Calculated properties

Within r²SCAN+rVV10, a surface Ru atom (bonded to 9 Ru, and to W of the adsorbate; 0.1 Å below the adsorbate-free surface's top heavy atom) beside intact adsorbed WCl5 on adsorbate-free Ru (0001) facet (adsorbate coverage of 0.99 per nm²) (remark: at best metastable, as a reacted form is lower) is found to have a shortest bond length Ru-Ru of 2.52 Å, a longest bond length Ru-Ru of 2.74 Å and a bond length Ru-W (to the adsorbate) of 2.47 Å.